Computed values

At the r2SCAN ΔSCF on r2SCAN+rVV10 geometries level, a surface W atom (bonded to 10 W, and to C of the adsorbate; level with the adsorbate-free surface's top heavy atom) beside reacted COS (split into CO (on W) and S (on W)) on adsorbate-free W (110) facet (coverage 0.88 × 10¹⁴ cm⁻²) (remark: its lab check passed, but had no case like this; other products may be lower) shows a W 4f7/2 BE (vs. EF, one-point calibration to experiment) of 31.20 eV, a tungsten 4f7/2 core-electron binding energy shift (ΔCEBE) from the same level in the substrate of -0.20 eV, a W 4f7/2 core-level shift excluding final-state screening, relative to the same line of the substrate of -0.13 eV and a W 4f7/2 XPS shift due to final-state effects, measured from the substrate's own peak of -0.07 eV.
According to rev-vdW-DF2, the reaction NiCp(NO)* → Ni(Cp)* + NO* on Al/Ni-terminated NiAl(110) precovered with 4.3 C2H5 per nm² (0.94 nm² cell) (remark: this method missed its lab check on clean surfaces' barriers; the barrier may be too high, as the path starts above the reactants' lowest state; the layer rearranges into a higher form than its reference, and a lower one may exist) has a transition-state energy referenced to the vapour-phase reactant of -0.87 eV and a coverage-induced shift of the transition-state energy from its clean-surface value, both relative to the gas phase of 0.64 eV.
At the r²SCAN level, an O atom (bonded to 2 Ga and 1 Zn; 3.17 Å from the defect) at an O vacancy (charge 0; the missing O was bonded to 2 Ga and 1 Zn; nearest metals Ga at 1.4 Å, Zn at 1.7 Å, Ga at 1.8 Å, Zn at 3.3 Å and Ga at 3.5 Å) in amorphous Ga-Zn oxide (Ga:Zn = 2:1) (remark: not checked against measurements; a learned potential made the glass; with the core hole its sign may differ) shows an O 1s binding energy shift in the initial-state approximation, relative to the O mean in the pristine film of -0.11 eV and an initial-state O 1s core-level shift (CLS) from the same atom's binding energy in the pristine structure of 0.14 eV.
At the ωB97M-V/SMD//B3LYP-D4 level, the second intermediate in the aqueous cleavage of the Ge-Si bond of Ge(OH)-Si at a corner of a ten-atom cage cut from silicon and capped with H, as on a (111) face, with Si elsewhere (a cluster model of SiGe) by OH⁻ (3 further explicit waters, etchant at 1 mol/L, associative path; at this point: with the bond broken and a new group on the center) shows a Wiberg bond index of the Ge–Si bond to the leaving group of 0.35, a partial charge on the central Ge from IAO population analysis of 0.73 e and an intrinsic atomic orbital (IAO) charge of the departing silicon of -0.23 e.
According to r2SCAN+rVV10, a loss peak (mostly the symmetric C-H stretch of CH2 bonded to C and N) in the infrared difference spectrum (after less before, reacting groups only, field normal to the surface, 20 cm-1 line width) of the step O-H* + O-SiH2(NEt2)* → (O)2SiH2* + HNEt2 (earlier: SiH2(NEt2)2 binds at O-H and loses NEt2 as HNEt2) on a-InGaZnO4 (6.9 OH/nm²) (cell covering 1.2 square nanometres) (remark: such values missed their lab check in r2SCAN+rVV10; one small patch, and a learned potential made the glass; the product may have lower forms) has a harmonic vibrational wavenumber ν̃ of 2984 cm⁻¹.
According to RPBE on r2SCAN geometries, Hf interstitial in a-Ru37Ta37N26 (inserted into the largest voids, then relaxed, average over sites) (remark: not checked against measurements; a learned potential made the glass) has a solution energy relative to bulk Hf of -0.68 eV.
At the r2SCAN ΔSCF level, a Se dopant on a S site in molybdenite (molybdenum disulfide) (#194) (2H polytype, at the measured lattice, charge 0, atom: S with 3 Mo at 2.40 Å, 3.4 Å from the defect) (remark: such values missed their lab check, which had only other elements) shows a S 2p core-level binding energy shift from the defect-free crystal of 0.02 eV, an initial-state S 2p binding-energy shift with respect to the pristine crystal of 0.02 eV and a screening contribution to the S 2p binding-energy shift with respect to the pristine crystal of 0.00 eV.
According to LAK on r2SCAN geometries, a Zn atom (neighbours O at 1.93, 2.06, 2.08 and 2.10 Å; H at 1.68 Å; nearest metal Ga at 2.96 Å; 1.68 Å from the defect) at an O vacancy holding one H (charge -1; as H on metal; the missing O was bonded to 2 Ga and 1 Zn; nearest metals Ga at 1.5 Å, Ga at 1.5 Å, Zn at 2.1 Å, Zn at 3.5 Å and Zn at 3.6 Å) in amorphous In-Ga-Zn oxide (In:Ga:Zn = 1:4:1) (remark: such values missed their lab check; a learned potential made the glass; metals trap two of the electrons, and in HSE06 such forms are almost never as stable as charge +1) has a ⁶⁷Zn quadrupole coupling constant (C_Q) of -9.2 MHz and an electric-field-gradient (EFG) asymmetry η of 0.83.
According to DD-PBE0 on HSE06 geometries, the Li-Zr pair (Li_Ga–Zr_Ga) in monoclinic gallium oxide (charge 0, spin 1/2, on the Ga site with 4 O at a mean 1.84 Å and the Ga site with 6 O at a mean 2.00 Å, about C1 symmetry, nucleus: Ga with 6 O at 1.92 to 2.07 Å, 2.0 Å from the atom with the most spin) (remark: the isotropic part lacks core polarization) has a Fermi contact term for ⁶⁹Ga of -57.1 MHz and a b(⁶⁹Ga) (axial hf term, A∥ = a + 2b) of -0.46 MHz.
According to HSE06, a-Al2O3/a-SiO2 interface with a nearby oxygen vacancy (6.1 Å into the amorphous SiO2 from interface 1, total charge 0, reaction: among the atoms of Si-Si + a free H atom, a step that forms Si-H) (remark: one path at one site in one model; a more direct path may be much lower; not checked against measurements) has an energy barrier from the initial state to the transition state of 0.06 eV and an activation energy of the reverse reaction of 3.45 eV.
According to HSE06 band edges on the r2SCAN+rVV10 line-up, an MFM capacitor at V = 0 (film: Pca21 ZrO2 (001), both electrodes: Cr (110)) (8 cation layers thick, bcc Cr strained to match the film, single domain with abrupt interfaces, polarization relative to cubic fluorite) (remark: this method missed its lab check) has a φBn at the interface where P points from the electrode into the film of 1.77 eV, an EC − EF at the interface that the polarisation points towards of 1.58 eV, a p-type Schottky barrier with polarisation pointing away from the interface of 3.80 eV and a φBp at the interface where P points from the film into the electrode of 3.99 eV.
At the HSE06 on r2SCAN geometries level, a Ga atom (bonded to 4 O; 3.35 Å from the defect) at interstitial H (charge -1; as H on metal; nearest metals Zn at 1.6 Å, Zn at 1.7 Å, Ga at 3.3 Å, Zn at 3.4 Å and Zn at 3.5 Å) in amorphous Ga-Zn-O with Ga:Zn = 1:5 (remark: such values missed their lab check; a learned potential made the glass; usually not the lowest form at this charge; includes a lasting rearrangement of the glass) shows a C_Q (e²qQ/h) of ⁷¹Ga of 7.0 MHz.